DFT results

- CsEuAsS3 [P21/c], at 300 K: r2SCAN+rVV10 median free path (heat carriers) 7.7 nm, median speed (heat carriers) 1.5 km/s, median lifetime (heat carriers) 4.4 ps